First-principles data

Calculations on near-interfacial V_O in an amorphous SiO2/InGaZnO4 bilayer, both layers amorphous (5.6 Å into the amorphous SiO2 from interface 1, at a site bonded to 2 Si) with HISS (remark: one site in one model; one charge is only metastable; not converged with the cell's size; the same calculation in HSE06 missed its lab check) yield a defect level (+2/+1) above E_V of a-InGaZnO4 of 3.97 eV and a defect level (+1/0) above E_V of a-InGaZnO4 of 4.44 eV.